First-principles data

gaseous ZnH(SiMe3), name: hydrido(trimethylsilyl)zinc by PBE0-D3(BJ)//ωB97X-D3(BJ) (remark: not checked against measurements) → vertical ionization energy 8.40 eV, adiabatic ionization energy 7.81 eV
gaseous CFBrI, name: bromofluoroiodomethyl radical by B2GP-PLYP-D3(BJ)//ωB97X-D3(BJ) (remark: not checked against measurements) → vertical ionization energy 8.42 eV, vertical electron affinity EA_v 0.97 eV, adiabatic electron affinity 2.34 eV, vertical photodetachment energy of the anion 3.32 eV
gaseous HfHCl, name: chlorohydridohafnium by CCSD(T)//ωB97X-D3(BJ) (remark: not checked against measurements) → vertical ionization energy 7.66 eV, adiabatic ionization energy 7.27 eV, vertical electron affinity EA_v 0.82 eV, adiabatic electron affinity 1.03 eV, vertical photodetachment energy of the anion 1.22 eV
gaseous BCl2(OtBu), name: (tert-butoxy)dichloroborane by r2SCAN-D4//ωB97X-D3(BJ) (remark: not checked against measurements) → vertical ionization energy 10.07 eV, adiabatic ionization energy 9.71 eV